a free-standing (001) film of 4 cation layers cut from antipolar orthorhombic (Pbca) ZrO2, indexed on a 10.1 × 5.3 × 5.1 Å cell, bare / PBEsol on r2SCAN+rVV10 geometries (remark: not checked against measurements) / bulk energy of the parent phase with respect to monoclinic P21/c bulk: 41.0 meV per cation
unsupported 3-cation-layer HfO₂ (101) slab cleaved from the tetragonal P42/nmc phase, H₂O adsorbed on both surfaces at 4 per 45 Å² each, indexed to lattice parameters 3.6, 3.6 and 5.2 Å / r2SCAN on r2SCAN+rVV10 geometries (remark: not checked against measurements) / bulk energy of the parent phase with respect to monoclinic P21/c bulk: 147.5 meV per cation
unsupported 5-cation-layer Hf₀.₅Zr₀.₅O₂ (112) slab cleaved from the tetragonal P42/nmc phase, hkl relative to a 3.6 Å × 3.6 Å × 5.2 Å cell, alternating Hf and Zr cation planes, unpassivated / r2SCAN on r2SCAN+rVV10 geometries (remark: not checked against measurements) / bulk energy of the parent phase with respect to monoclinic P21/c bulk: 114.1 meV per cation